Calculated properties

At the DFT-PBE level, an atomically thin sheet of Hf3S4Se2 (biaxial strain ε∥ = -1.5%) shows a hole mass (harmonic mean over directions) of 0.212 m_e, an energy relative to the unstrained cell of 6.063 meV/atom and a mean in-plane stress, positive in tension of -1.456 N/m. According to DFT-PBE, KYO2 in #166 has a hole mass (harmonic mean over directions) of 1.072 m_e.